Computed values

a film of cubic ZrN (100) on kagome CoSn (10-10) was studied in r2SCAN+rVV10, where its ideal work of separation (W_sep) equals 2.43 J m-2, its shortest nearest-neighbour distance across the interface equals 1.84 Å and its contact potential difference Φ(ZrN) − Φ(CoSn) equals -2.14 eV.
Within r²SCAN, Ga2AsSb (110) contacted by MoSi2 is found to have an interfacial energy of 1.62 J m-2.
BL CrAgP2Se6 was studied in r2SCAN+rVV10 (remark: this method failed a lab check: work of separation), where its work of adhesion (W_ad) equals 0.259 J m-2.
Sr3Ti in contact with a-ZrO2 was studied in r2SCAN with HSE06 band edges (remark: a learned potential made the glass; doubtful), where its Schottky barrier Φ_p equals 4.355 eV.